First-principles data

amorphous SiO₂ with 4.1 OH/nm², reaction O-H* + RuO4 → O-RuO3(OH)* at a full inhibitor layer of butyl(dimethylamino)dimethylsilane (bound by SiMe2(nBu)(NMe2) + H* → SiC6H15* + C2H7N; 2.1 per nm²), 1.45 nm² cell, gas at 10 Pa by transition-state theory on optB88-vdW//r2SCAN+rVV10 (remark: not checked against measurements; one patch of a glass that a learned potential made; the slab has a lower form; with estimated vibrations) → log10 of the rate constant from the adsorbed state in s⁻¹ at 250 °C -2.5
the gas-phase dissociation AlF(NH2)2 → AlF(NH2) + NH2 by PBE0-D3(BJ)//ωB97X-D3(BJ) (remark: not checked against measurements) → bond dissociation energy at 0 K 4.39 eV